DFT results

compound & space group & functional & result \\
\hline
orthorhombic Ca2PaPuO8 & Cmmm & r²SCAN & calcium electric field gradient (V_zz) 0.85 ×10²¹ V/m²; (V_xx − V_yy)/V_zz at the Ca site 0.83; modulus of the calcium nuclear quadrupole coupling e²Qq/h 0.838 MHz; highest NQR transition frequency for Ca 0.166 MHz \\
trigonal Sc3SeBr7 & P3m1 & r2SCAN+rVV10 & scandium electric field gradient (V_zz) 0.28 ×10²¹ V/m²; (V_xx − V_yy)/V_zz at the Sc site 0.76; modulus of the scandium nuclear quadrupole coupling e²Qq/h 1.47 MHz; highest NQR transition frequency for Sc 0.296 MHz; selenium electric field gradient (V_zz) 0.33 ×10²¹ V/m²; (V_xx − V_yy)/V_zz at the Se site 0.00 \\